Computed values

Task: estimate the DD-PBE0 on HSE06 geometries result for the vacancy-tin pair (V_O–Sn_Si) in alpha-quartz SiO₂ (space group P3₂21) (charge -1, spin 1/2, about C1 symmetry, nucleus: O with 1 Si at 1.57 Å and 1 Sn at 2.04 Å, 2.04 Å from the atom with the most spin).
Answer: isotropic ¹⁷O hyperfine coupling a -124 MHz, axial ¹⁷O hyperfine coupling b (A∥ = a + 2b) -13.9 MHz, quadrupole coupling eQVzz/h of ¹⁷O -4.18 MHz and net spin on the atom (in its Voronoi cell) 0.098 electrons